Calculated properties

Within LAK on r²SCAN geometries, a Zn atom (bonded to 5 O; to 4 O without the defect; 3.03 Å from the defect) at interstitial H (charge -1; as H on metal; nearest metals Ga at 1.8 Å, In at 1.9 Å, Ga at 2.7 Å, Zn at 3.0 Å and In at 3.1 Å) in non-crystalline InGaZnO4 (remark: such values missed their lab check; a learned potential made the glass; usually not the lowest form at this charge) is found to have a C_Q(⁶⁷Zn) of -30.2 MHz.